Relaxed structures from a DFT study of Si on As's site at the perfect screw dislocation in GaAs (F-43m)

They can include metastable forms and reference structures, such as a clean host or a free molecule. Learned potentials proposed many of the starting structures, and made any amorphous part.

The defect in the dipole's cell (As287Ga288Si, charge -1), relaxed in r2SCAN:
576
Lattice="21.2493 -19.6576 2.0034 20.655 19.6576 -2.0062 0 0 16.0337" pbc="T T T"
Ga 30.105 10.233 -0.972
As 27.775 9.467 -0.755
Ga 13.84 6.89 -0.675
As 13.843 9.343 -0.744
As 25.465 6.182 -0.564
Ga 16.155 10.179 -0.596
Ga 23.124 10.262 -0.567
As 16.153 12.633 -0.56
Ga 25.429 13.56 -0.593
As 18.512 6.123 -0.503
Ga 20.823 6.964 -0.486
As 20.811 9.421 -0.528
As 23.113 12.72 -0.506
Ga 18.46 13.475 -0.473
Ga 18.544 3.67 -0.359
As 18.439 15.929 -0.325
Ga 20.736 16.785 -0.295
Ga 40.726 0.402 0.026
As 20.66 19.234 -0.03
Ga 5.788 0.487 0.112
Ga 29.981 0.543 0.316
As 25.735 -3.643 0.385
Ga 14.122 -2.955 0.381
As 5.687 2.926 0.384
Ga 35.973 3.605 0.434
Ga 28.091 -2.833 0.579
As 33.668 2.73 0.607
Ga 8.003 3.701 0.619
As 11.852 -3.881 0.692
As 8.009 6.165 0.732
As 30.398 -6.956 0.844
Ga 11.81 -6.297 0.772
Ga 31.284 6.954 0.907
As 10.335 9.402 0.984
As 31.29 9.413 0.983
As 9.458 -6.968 1.119
Ga 10.33 6.945 1.063
Ga 32.702 -6.14 1.193
As 28.94 6.252 1.216
Ga 12.663 10.18 1.21
As 32.694 -3.662 1.302
As 12.728 2.784 1.331
Ga 28.949 3.828 1.293
Ga 26.615 10.281 1.293
As 15.019 6.091 1.376
Ga 24.304 6.999 1.449
As 17.325 9.378 1.426
As 24.296 9.456 1.421
As 26.615 12.743 1.363
Ga 14.973 13.45 1.428
Ga 7.039 -2.765 1.528
Ga 15.033 3.634 1.522
As 21.992 6.155 1.526
Ga 17.333 6.923 1.477
Ga 19.636 10.218 1.476
As 19.624 12.673 1.526
Ga 21.933 13.516 1.523
As 4.738 -3.637 1.585
Ga 35.019 -2.936 1.576
As 26.66 2.906 1.575
As 10.712 -0.566 1.66
As 19.714 2.85 1.682
Ga 22.018 3.698 1.666
As 21.898 15.969 1.681
As 34.882 -0.487 1.91
Ga 12.947 0.37 1.918
Ga 26.615 0.433 1.89
As 17.505 -0.453 2.024
As 24.344 -0.401 1.981
Ga 2.281 0.441 2.004
Ga 19.8 0.401 1.97
Ga 37.205 0.37 2.006
As 6.957 -0.33 2.095
As 20.004 -16.806 2.293
Ga 22.306 -15.951 2.307
As 22.197 -3.691 2.284
Ga 17.571 -2.905 2.273
Ga 24.507 -2.848 2.315
As 22.282 -13.498 2.443
As 19.921 -6.988 2.44
Ga 22.233 -6.144 2.443
As 15.269 -3.752 2.402
As 37.165 2.813 2.389
Ga 4.533 3.736 2.406
Ga 17.621 -12.744 2.492
Ga 24.593 -12.658 2.516
As 17.617 -10.286 2.542
As 24.592 -10.203 2.545
Ga 19.932 -9.444 2.491
Ga 15.279 -6.205 2.538
As 15.306 -13.586 2.592
As 26.926 -6.903 2.599
Si 29.259 -3.619 2.632
Ga 10.611 -2.912 2.612
Ga 26.904 -9.348 2.676
As 9.176 3.015 2.721
Ga 32.471 3.635 2.747
Ga 12.964 -9.476 2.759
As 12.968 -7.026 2.773
Ga 29.249 -6.014 2.769
As 32.474 6.102 2.837
Ga 30.021 0.595 2.928
Ga 30.11 10.249 3.04
Ga 9.076 0.611 3.067
As 11.524 6.109 3.137
As 33.913 -7.028 3.198
Ga 8.287 -6.098 3.188
Ga 11.525 3.643 3.229
As 30.125 3.007 3.252
Ga 13.842 6.92 3.337
Ga 27.781 7.01 3.276
As 13.831 9.38 3.267
As 27.782 9.467 3.27
As 8.314 -3.627 3.361
Ga 31.471 -2.944 3.358
As 25.467 6.189 3.448
Ga 16.151 10.191 3.412
Ga 23.121 10.254 3.441
As 16.142 12.647 3.447
Ga 25.425 13.551 3.408
As 18.506 6.112 3.504
Ga 20.818 6.957 3.52
As 20.808 9.413 3.478
As 23.112 12.71 3.499
Ga 18.452 13.484 3.537
As 36.216 -3.754 3.566
Ga 3.542 -2.831 3.649
As 16.22 2.81 3.586
Ga 25.492 3.732 3.565
Ga 38.514 -2.907 3.695
As 23.187 2.887 3.689
Ga 18.532 3.656 3.65
As 18.423 15.94 3.686
Ga 20.723 16.792 3.718
As 38.451 -0.454 3.947
As 27.894 -0.335 3.876
As 3.385 -0.392 3.991
As 20.963 -0.424 3.998
Ga 16.267 0.371 3.967
Ga 23.244 0.435 3.967
Ga 40.742 0.403 4.001
As 20.634 19.241 3.994
As 13.938 -0.482 4.069
Ga 5.652 0.443 4.075
Ga 33.886 0.37 4.063
As 23.479 -16.768 4.287
Ga 18.82 -15.999 4.329
As 18.737 -3.726 4.292
Ga 21.04 -2.874 4.261
As 31.67 -0.579 4.323
Ga 18.762 -6.18 4.439
As 25.673 -3.631 4.398
Ga 14.078 -2.927 4.388
Ga 27.992 -2.797 4.399
As 5.709 2.911 4.394
As 18.798 -13.542 4.474
As 25.761 -13.47 4.526
Ga 21.11 -12.696 4.456
As 21.104 -10.24 4.497
Ga 23.419 -9.395 4.531
As 16.452 -7.021 4.528
As 23.414 -6.939 4.472
Ga 25.733 -6.088 4.548
Ga 35.98 3.635 4.458
Ga 14.142 -12.763 4.643
Ga 16.455 -9.476 4.564
As 33.68 2.789 4.648
Ga 28.075 -12.645 4.697
As 14.144 -10.31 4.712
As 28.078 -10.196 4.701
As 11.744 -3.661 4.678
Ga 7.997 3.838 4.679
As 30.408 -6.968 4.835
Ga 11.758 -6.146 4.773
As 7.988 6.258 4.755
Ga 30.406 -9.41 4.938
Ga 31.28 6.938 4.907
As 10.341 9.411 4.994
As 31.286 9.401 4.985
As 9.45 -6.944 5.136
Ga 10.336 6.957 5.071
Ga 32.751 -6.288 5.198
As 28.96 6.163 5.238
As 32.798 -3.872 5.259
Ga 12.665 10.188 5.253
Ga 26.603 10.29 5.299
As 12.722 2.734 5.369
Ga 28.956 3.695 5.351
As 15.014 6.073 5.379
As 17.324 9.375 5.429
As 24.291 9.451 5.43
As 26.599 12.743 5.375
Ga 7.059 -2.807 5.501
Ga 15.031 3.608 5.537
As 21.987 6.156 5.533
Ga 17.33 6.916 5.484
Ga 24.298 6.993 5.46
Ga 19.638 10.217 5.482
As 19.629 12.674 5.529
Ga 14.978 13.447 5.452
Ga 21.94 13.521 5.527
As 4.745 -3.653 5.584
Ga 35.06 -2.96 5.587
As 26.639 2.929 5.591
Ga 9.04 0.558 5.673
As 19.713 2.85 5.687
Ga 22.017 3.701 5.67
As 21.911 15.977 5.68
As 35.137 -0.508 5.934
Ga 19.783 0.399 5.947
Ga 26.746 0.485 5.856
As 17.5 -0.461 5.971
As 6.832 -0.387 6.025
As 24.439 -0.379 5.989
Ga 2.273 0.441 6.05
Ga 37.375 0.375 6.019
Ga 12.852 0.329 6.132
As 20.005 -16.807 6.296
Ga 22.307 -15.957 6.31
As 22.199 -3.681 6.308
Ga 17.561 -2.91 6.268
Ga 24.503 -2.825 6.343
As 22.286 -13.502 6.449
As 15.261 -3.761 6.383
As 37.193 2.812 6.389
Ga 4.529 3.734 6.388
Ga 17.628 -12.732 6.504
Ga 24.597 -12.657 6.524
Ga 19.936 -9.436 6.502
As 19.928 -6.98 6.454
Ga 15.276 -6.214 6.533
Ga 22.242 -6.137 6.453
As 15.316 -13.564 6.613
As 17.623 -10.275 6.556
As 24.591 -10.204 6.551
As 26.905 -6.921 6.599
As 29.221 -3.651 6.59
Ga 12.959 -9.482 6.733
Ga 26.911 -9.375 6.675
As 12.958 -7.027 6.72
As 9.171 2.871 6.652
Ga 29.233 -6.105 6.771
Ga 10.609 -3.013 6.825
Ga 32.432 3.641 6.786
As 31.648 -0.594 6.906
As 32.458 6.107 6.853
Ga 30.105 10.234 7.045
As 10.696 -0.588 7.083
As 11.51 6.1 7.14
Ga 8.267 -6.106 7.209
Ga 31.556 -3.026 7.155
Ga 11.481 3.64 7.205
As 33.912 -7.019 7.266
As 30.123 2.868 7.335
Ga 13.841 6.889 7.341
Ga 27.772 7.019 7.251
As 13.845 9.342 7.271
As 27.775 9.467 7.262
As 8.271 -3.648 7.402
Ga 16.157 10.178 7.421
Ga 23.124 10.262 7.449
Ga 25.429 13.56 7.424
As 18.513 6.123 7.513
As 25.464 6.185 7.456
Ga 20.823 6.964 7.53
As 20.811 9.42 7.488
As 16.155 12.633 7.456
As 23.114 12.72 7.51
Ga 18.462 13.476 7.544
As 36.212 -3.758 7.602
Ga 3.559 -2.823 7.649
As 16.244 2.815 7.602
Ga 25.484 3.729 7.603
Ga 38.509 -2.908 7.72
As 23.177 2.888 7.696
Ga 18.544 3.67 7.658
As 18.439 15.93 7.69
Ga 20.737 16.785 7.721
Ga 33.797 0.322 7.857
Ga 23.232 0.436 7.943
As 38.448 -0.46 8.02
As 3.484 -0.379 8.003
As 20.934 -0.419 7.993
As 27.785 -0.395 7.961
Ga 16.43 0.379 7.971
Ga 40.728 0.403 8.043
As 20.661 19.235 7.987
As 14.188 -0.505 8.056
Ga 5.788 0.487 8.128
As 23.472 -16.765 8.299
Ga 18.834 -15.988 8.338
As 18.717 -3.72 8.3
Ga 21.02 -2.869 8.271
Ga 29.994 0.548 8.318
Ga 18.752 -6.176 8.447
As 25.701 -3.654 8.403
Ga 14.122 -2.955 8.398
As 5.688 2.926 8.4
Ga 35.975 3.607 8.449
As 18.808 -13.536 8.481
As 25.764 -13.468 8.538
Ga 21.118 -12.693 8.462
As 21.109 -10.239 8.504
Ga 23.423 -9.398 8.541
As 16.439 -7.014 8.538
As 23.414 -6.944 8.482
Ga 28.025 -2.82 8.492
Ga 16.445 -9.471 8.574
Ga 25.732 -6.107 8.566
As 33.67 2.732 8.623
Ga 8.004 3.7 8.635
Ga 14.128 -12.747 8.655
Ga 28.072 -12.625 8.741
As 14.123 -10.283 8.722
As 28.078 -10.177 8.728
As 11.852 -3.881 8.709
As 8.01 6.165 8.749
Ga 11.81 -6.297 8.789
Ga 30.414 -9.408 8.948
As 30.406 -6.947 8.854
Ga 31.285 6.954 8.924
As 10.337 9.4 9.001
As 31.289 9.413 9
As 9.458 -6.968 9.136
Ga 10.332 6.941 9.08
Ga 32.712 -6.146 9.216
As 28.939 6.252 9.234
Ga 12.668 10.174 9.227
As 32.696 -3.662 9.309
As 12.729 2.782 9.347
Ga 28.951 3.828 9.311
Ga 26.615 10.281 9.31
As 15.02 6.089 9.392
As 17.326 9.377 9.442
As 24.295 9.457 9.439
As 26.615 12.744 9.38
Ga 14.98 13.448 9.446
Ga 7.04 -2.765 9.544
Ga 15.033 3.632 9.538
As 21.992 6.156 9.543
Ga 17.334 6.922 9.493
Ga 24.303 7 9.468
Ga 19.638 10.217 9.493
As 19.626 12.673 9.542
Ga 21.934 13.516 9.539
As 4.739 -3.637 9.601
Ga 35.026 -2.93 9.599
As 26.662 2.904 9.595
As 10.712 -0.567 9.676
As 19.713 2.85 9.7
Ga 22.017 3.699 9.685
As 21.9 15.969 9.696
As 34.886 -0.484 9.923
Ga 12.947 0.368 9.935
Ga 26.613 0.43 9.915
As 17.504 -0.453 10.042
As 24.342 -0.399 10.001
Ga 2.282 0.442 10.021
Ga 19.799 0.402 9.989
Ga 37.21 0.372 10.023
As 6.957 -0.33 10.112
As 20.006 -16.805 10.31
Ga 22.308 -15.949 10.324
As 22.198 -3.691 10.305
Ga 17.569 -2.904 10.294
Ga 24.504 -2.84 10.345
As 15.267 -3.752 10.421
As 37.166 2.814 10.405
Ga 4.533 3.735 10.423
As 22.284 -13.496 10.46
Ga 17.623 -12.743 10.509
Ga 24.596 -12.656 10.533
Ga 19.933 -9.443 10.508
As 19.923 -6.987 10.458
Ga 22.235 -6.143 10.461
As 15.307 -13.585 10.608
As 17.618 -10.285 10.559
As 24.595 -10.2 10.562
As 26.913 -6.901 10.621
Ga 15.279 -6.206 10.555
As 29.267 -3.628 10.636
Ga 10.611 -2.913 10.629
Ga 26.91 -9.355 10.694
As 9.176 3.014 10.737
Ga 12.964 -9.477 10.777
As 12.967 -7.027 10.79
Ga 29.248 -6.097 10.802
Ga 32.473 3.633 10.761
Ga 30.026 0.599 10.923
As 32.474 6.101 10.854
Ga 9.076 0.61 11.084
Ga 30.11 10.249 11.057
As 33.921 -7.034 11.216
Ga 8.288 -6.098 11.205
Ga 11.526 3.64 11.246
As 11.525 6.105 11.152
As 30.126 3.006 11.27
Ga 27.78 7.009 11.293
As 13.834 9.377 11.284
As 27.782 9.466 11.287
As 8.313 -3.627 11.378
Ga 31.565 -2.919 11.378
Ga 13.843 6.917 11.353
Ga 16.153 10.189 11.428
Ga 25.425 13.551 11.425
As 18.505 6.112 11.522
As 25.466 6.187 11.465
Ga 20.817 6.957 11.537
As 20.808 9.413 11.495
Ga 23.121 10.255 11.459
As 16.146 12.644 11.464
As 23.112 12.711 11.516
As 36.22 -3.755 11.584
As 16.22 2.81 11.603
Ga 25.492 3.73 11.584
Ga 18.455 13.484 11.553
Ga 38.519 -2.907 11.712
Ga 3.544 -2.831 11.665
As 23.187 2.886 11.707
Ga 18.532 3.656 11.668
As 18.428 15.939 11.701
Ga 20.727 16.792 11.734
As 27.91 -0.339 11.898
As 38.452 -0.454 11.965
As 3.386 -0.392 12.008
As 20.963 -0.424 12.016
Ga 16.266 0.371 11.984
Ga 23.245 0.435 11.991
Ga 40.743 0.403 12.018
As 20.634 19.241 12.011
As 13.937 -0.483 12.086
Ga 5.653 0.443 12.092
Ga 33.892 0.362 12.077
As 23.48 -16.768 12.304
Ga 18.822 -15.999 12.346
As 18.739 -3.726 12.31
Ga 21.042 -2.874 12.283
As 31.661 -0.573 12.337
As 25.696 -3.637 12.412
Ga 14.077 -2.927 12.406
As 5.709 2.91 12.41
As 18.799 -13.542 12.491
As 25.762 -13.47 12.544
Ga 21.112 -12.695 12.474
As 21.105 -10.239 12.514
As 16.452 -7.021 12.544
As 23.414 -6.939 12.491
Ga 18.762 -6.18 12.456
Ga 28.007 -2.779 12.484
Ga 35.979 3.63 12.475
Ga 16.455 -9.476 12.581
Ga 23.421 -9.395 12.55
Ga 25.733 -6.096 12.585
Ga 14.142 -12.764 12.659
Ga 28.076 -12.649 12.715
As 14.144 -10.311 12.729
As 28.077 -10.198 12.722
As 11.743 -3.661 12.696
As 33.676 2.781 12.663
Ga 7.997 3.836 12.696
Ga 11.757 -6.147 12.79
As 7.988 6.256 12.773
As 30.412 -6.968 12.872
Ga 31.28 6.937 12.925
Ga 30.405 -9.42 12.954
As 10.341 9.407 13.009
As 31.286 9.4 13.002
Ga 10.336 6.954 13.085
As 9.449 -6.945 13.153
Ga 32.764 -6.299 13.216
As 32.804 -3.885 13.297
As 28.96 6.161 13.255
Ga 12.666 10.184 13.269
Ga 26.603 10.29 13.316
As 12.722 2.734 13.386
Ga 28.957 3.692 13.372
As 15.014 6.073 13.397
As 17.324 9.375 13.447
As 24.291 9.451 13.447
As 26.599 12.743 13.392
Ga 7.059 -2.807 13.518
Ga 17.329 6.916 13.501
Ga 24.297 6.993 13.476
Ga 19.637 10.217 13.499
As 19.629 12.674 13.546
Ga 14.979 13.444 13.467
Ga 21.94 13.521 13.544
As 4.745 -3.653 13.601
Ga 35.071 -2.962 13.608
As 26.642 2.918 13.605
Ga 15.03 3.608 13.555
As 21.987 6.156 13.55
Ga 9.04 0.558 13.69
As 19.712 2.85 13.704
Ga 22.016 3.701 13.687
As 21.911 15.977 13.698
Ga 26.756 0.475 13.894
As 17.499 -0.461 13.988
As 35.134 -0.511 13.954
As 6.832 -0.387 14.042
As 24.444 -0.384 14.006
Ga 19.783 0.399 13.965
Ga 37.374 0.373 14.037
Ga 12.852 0.329 14.149
Ga 2.274 0.441 14.066
As 20.005 -16.807 14.313
Ga 22.307 -15.957 14.327
As 22.216 -3.68 14.321
Ga 17.561 -2.91 14.285
As 15.261 -3.761 14.4
Ga 24.528 -2.83 14.375
As 37.192 2.809 14.407
Ga 4.529 3.733 14.404
As 22.286 -13.502 14.467
Ga 17.627 -12.734 14.52
Ga 24.597 -12.658 14.542
Ga 19.936 -9.436 14.52
As 19.928 -6.98 14.471
Ga 15.276 -6.215 14.55
Ga 22.242 -6.135 14.475
As 15.313 -13.568 14.629
As 17.622 -10.277 14.573
As 24.59 -10.205 14.57
As 26.903 -6.923 14.628
As 29.208 -3.644 14.619
Ga 12.959 -9.483 14.75
Ga 26.91 -9.377 14.699
As 12.958 -7.027 14.737
As 9.17 2.871 14.67
Ga 29.229 -6.101 14.805
Ga 10.608 -3.013 14.843
Ga 32.427 3.638 14.806
As 31.641 -0.6 14.933
As 32.457 6.105 14.869
As 10.696 -0.588 15.1
Ga 8.266 -6.106 15.226
Ga 31.555 -3.032 15.187
Ga 11.481 3.641 15.222
As 11.509 6.101 15.157
As 33.913 -7.025 15.287
Ga 27.772 7.019 15.267
As 8.27 -3.648 15.419
As 30.122 2.862 15.353
As 36.22 -3.762 15.62
As 16.244 2.816 15.619
Ga 25.485 3.726 15.617
Ga 38.513 -2.91 15.734
Ga 3.559 -2.823 15.666
As 23.178 2.886 15.711
Ga 33.793 0.318 15.879
As 38.447 -0.462 16.037
As 3.484 -0.379 16.02
As 20.936 -0.421 16.007
As 27.786 -0.418 15.98
Ga 16.43 0.38 15.988
Ga 23.236 0.433 15.96
As 14.188 -0.504 16.073
As 23.472 -16.766 16.316
As 18.722 -3.721 16.314
Ga 21.026 -2.871 16.282
Ga 18.833 -15.99 16.355
As 18.806 -13.537 16.498
Ga 21.116 -12.694 16.479
As 21.108 -10.24 16.521
As 23.415 -6.943 16.5
Ga 18.752 -6.176 16.463
As 25.763 -13.47 16.555
Ga 16.445 -9.472 16.591
Ga 23.422 -9.396 16.56
As 16.439 -7.015 16.554
Ga 25.731 -6.095 16.597
Ga 14.127 -12.749 16.672
As 14.123 -10.284 16.738
As 28.076 -10.181 16.748
Ga 28.071 -12.626 16.758
Ga 30.412 -9.407 16.96
